Simulation summary

[vdW-DF3-opt1] triclinic Ni8SnAs2 (100) (P-1, no. 2), 8.2 Å thick (remark: doubtful: it includes the strain energy of another functional's geometry): E_surf = 1.56 J/m^2
[PET-OMat-S (machine-learned potential)] tetragonal RbAgC2 (110) (P4/mmm, no. 123), 12.6 Å thick: E_surf = 0.09 J/m^2
[HSE03] Co2CuSn4 (R-3m), (0001) surface, 8.7 Å film (remark: doubtful: it includes the strain energy of another functional's geometry): E_surf = 0.94 J/m^2
[r²SCAN] tetragonal Pt4Zn3Ga (100) (I4/mmm, no. 139), 6.0 Å thick: E_surf = 1.65 J/m^2